Within PBE0-D3(BJ)/SMD//B3LYP-D4 with 12 explicit outer waters, the aqueous half-reaction [Cu(H₂PO₂)(H₂O)₅]⁺ + e⁻ → [Cu(H₂PO₂)(H₂O)₂] + 3 H₂O (ligand, in any protonation state: hypophosphite) (remark: the method's mean absolute error on like measurements is 0.19 V) is found to have a standard reduction potential on the SHE scale of 0.28 V.

the reduction half-reaction of [AsO₂(HPO₄)(OH)]²⁻ in aqueous solution, [AsO₂(HPO₄)(OH)]²⁻ + 2 H⁺ + 2 e⁻ → [As(PO₄)(OH)₂]²⁻ + H₂O (ligand, in any protonation state: phosphate) was studied in r2SCAN-D4/SMD//B3LYP-D4 with no outer waters (remark: the same calculation in ωB97M-V/SMD missed its lab check; the method's mean absolute error on like measurements is 0.26 V), where its standard reduction potential on the SHE scale equals 0.39 V.

Within ωB97M-V/SMD//B3LYP-D4 with no outer waters, the aqueous reduction reaction [TiOCl₃(H₂O)₂]⁻ + H⁺ + e⁻ ⟶ [TiCl₃(OH)(H₂O)₂]⁻ (remark: this method missed its lab check; the method's mean absolute error on like measurements is 0.49 V) is found to have a standard reduction potential on the SHE scale of 0.14 V.

Within r2SCAN-D4/SMD//B3LYP-D4 with no outer waters and a literature proton hydration energy, the [NiCl₄(H₂O)₂]⁻/[NiCl₄(H₂O)₂]²⁻ redox couple in water (remark: the same calculation in ωB97M-V/SMD missed its lab check; the method's mean absolute error on like measurements is 0.26 V; a species may have a lower form) is found to have a standard reduction potential on the SHE scale of 1.05 V.

Within ωB97M-V/SMD//B3LYP-D4 with 12 explicit outer waters, the aqueous half-reaction [TiCl(OH)3(H2O)2] + H⁺ + e⁻ ⇌ [TiCl(OH)2(H2O)3] (remark: the method's mean absolute error on like measurements is 0.19 V) is found to have a standard reduction potential on the SHE scale of 0.09 V.